First-principles data

At the PBEsol level, InGaAl₆N₈ (space group C2/m) shows a mean atomic volume of 9.1 Å³/atom.